amorphous SiO2 with 4.1 OH per nm², band of the Si-O stretch of O bonded to two Si (mixed with the O-Si stretch of SiH3 bonded to O; one mode per cell) at the reacting site after the step O-H* + SiH3(NiPr2) → O-SiH3* + HNiPr2, 1.5 nm² cell by rev-vdW-DF2 (remark: not checked against measurements; one small patch, and a learned potential made the glass; the product may have lower forms) -> IR intensity per cell with the field normal to the surface 110 km/mol
adsorbate-free Si(001)-(2x1), band of the umbrella of GeH3 bonded to Ge (one mode per cell) at the reacting site after the step GeH4(g) → GeH3* + H* (at neighbouring atoms of two dimers in one row (bare Ge and bare Ge)), 2.4 nm² cell by r2SCAN+rVV10 (remark: not checked against measurements; this method's intensities are noisy on Si and Ge, and weak ones by twofold or more; the product may have lower forms) -> IR intensity per cell with the field normal to the surface 120 km/mol